First-principles data

Task: estimate the r2SCAN result for an O atom (bonded to 1 In, 1 Ga and 2 Zn; 3.29 Å from the defect) at an O vacancy (charge 0; the missing O was bonded to 1 Ga and 2 Zn; nearest metals Ga at 1.4 Å, Zn at 1.6 Å, Zn at 2.4 Å, Zn at 3.2 Å and In at 3.5 Å) in InGaZnO4 (amorphous, low density, 5.24 g/cm³) (remark: such values missed their lab check; a learned potential made the glass).
Answer: ¹⁷O C_Q 1.53 MHz and EFG tensor asymmetry 0.26